Calculated properties

| formula | case | method | remark | result |
|---|---|---|---|---|
| O vacancy near the amorphous ZrO2/amorphous Al2O3 interface | 0.6 Å into the amorphous ZrO2 from interface 1, total charge +2, reaction: H in the O vacancy + H on a nearby anion → the vacancy + H2 | HSE | one path at one site in one model; the reactants have a lower arrangement; not checked against measurements | barrier for the forward reaction 0.09 eV |
| dangling bond of C3≡Si• type near the SiO2/4H-SiC(11-20) interface | 0.8 Å into the 4H-SiC from interface 1, total charge 0, reaction: Si-H + H2O → Si-OH + H2 | HSE | one path at one site in one model; more than one step, with one saddle converged; the reactants have a lower arrangement; not checked against measurements | barrier for the forward reaction 1.57 eV |
| a Ga dangling bond (backed by three N) near the interface of SiO2 on the polar faces of Al0.25Ga0.75N | 0.6 Å into the Al0.25Ga0.75N from interface 1, the metal face, (0001), of Al0.25Ga0.75N against SiO2, total charge 0, reaction: among the atoms of Ga• + H2S, a step that breaks Ga-O and S-H and forms Al-S, Ga-O and O-H | r²SCAN | one path at one site in one model; a more direct path may be much lower; not checked against measurements | barrier for the forward reaction 1.08 eV; E_TS − E_FS 1.23 eV |
| O-vacancy defect near the Al-doped HfO2/SiO2/Si(001) interfaces | 0.8 Å into the amorphous SiO2 from interface 2, the first interface of SiO2 with HfO2, total charge 0, reaction: Si-Si + HF → Si-F + H-Si | r2SCAN+rVV10 | one path at one site in one model; may include a change elsewhere in the stack; not checked against measurements | barrier for the forward reaction 0.78 eV; E_TS − E_FS 2.25 eV; energy of the final state relative to the initial state -1.46 eV |
| Ge DB with Ge_2O backbonding near the HfO2/Ge(001) interface | 0.4 Å into the Ge from interface 2, the lower (001) face of Ge against HfO2, total charge 0, reaction: Ge• + H2O → Ge-OH + H | r²SCAN | one path at one site in one model; the start was held apart, and is no minimum; the released atom ends up bonded, not free; may include a change elsewhere in the stack; more than one step, with one saddle converged; the path dips below its start; not checked against measurements | barrier for the forward reaction 0.79 eV |
| O-vacancy defect near the HfO2(100) (orthorhombic)/SiO2 (amorphous) interface | 5.0 Å into the amorphous SiO2 from interface 1, total charge 0, reaction: Si-Si + a free H atom → Si• + H-Si, or a bridge of H | HISS | one path at one site in one model; an end point may not be fully relaxed; may include a change elsewhere in the stack; the climb out of an intermediate well exceeds this barrier; more than one step, with one saddle converged; not checked against measurements | barrier for the forward reaction 0.06 eV |
| Ge DB with Ge_2O backbonding near the GeO2/Ge(001) interface | 0.9 Å into the Ge from interface 1, total charge 0, reaction: Ge-F + H2O → Ge-OH + HF | r²SCAN | one path at one site in one model; not checked against measurements | barrier for the forward reaction 0.80 eV; E_TS − E_FS 0.73 eV; energy of the final state relative to the initial state 0.08 eV |
| SiO2 on Si(001) | Si dangling bond (backed by three Si, a centre of the Pb family) near the interface, 0.9 Å into the Si from interface 1, total charge 0, reaction: Si-F + H2O → Si-OH + HF | r²SCAN | one path at one site in one model; the reactants have a lower arrangement; not checked against measurements | barrier for the forward reaction 0.89 eV |
| As dangling-bond defect (two As–Ga back bonds, one As–Al) in the interfacial region of Al2O3 on As-terminated GaAs(001) | 1.0 Å into the GaAs from interface 2, the lower As-terminated (001) face of GaAs against Al2O3, total charge -1, reaction: As-H + H in a bond of the channel → bare As + H2 | HSE | one path at one site in one model; a route with other bond changes is lower; the bonds that change differ from those named; not checked against measurements | barrier for the forward reaction 1.06 eV; E_TS − E_FS 1.10 eV |
| nitrogen vacancy near the interface of (0001)-oriented GaN with Al2O3 | 6.1 Å into the GaN from interface 2, the N face, (000-1), of GaN against Al2O3, total charge +2, reaction: H in the N vacancy → the vacancy + H on a nearby anion | HSE | one path at one site in one model; not checked against measurements | barrier for the forward reaction 2.36 eV |
| threefold-coordinated As with a dangling bond, bonded to one As, one Ga and one In, near the interface of Al2O3 on the As-terminated In0.5Ga0.5As(001) surface | 1.3 Å into the In0.5Ga0.5As from interface 1, the upper As-terminated (001) face of In0.5Ga0.5As against Al2O3, total charge 0, reaction: among the atoms of As• + HCl, a step that breaks Al-O and Cl-H and forms As-H, Al-Cl, O-Al, O-Al, Al-O and Al-Cl | HISS | one path at one site in one model; a more direct path may be much lower; may include a change elsewhere in the stack; not checked against measurements | barrier for the forward reaction 0.11 eV; E_TS − E_FS 2.26 eV |
| dangling bond of Si3≡Si• type near the Si(001)/Al2O3 interface | 0.5 Å into the Si from interface 2, the lower (001) face of Si against Al2O3, total charge 0, reaction: Si-H + H2O → Si-OH + H2 | RPBE | one path at one site in one model; the reactants have a lower arrangement; not checked against measurements | barrier for the forward reaction 1.49 eV; energy of the final state relative to the initial state -0.51 eV |